[r2SCAN+U shifted to the HSE06 gap] Co2 Cr1 O5 in C2/c: α at 589 nm (direct transitions only) = 35 per μm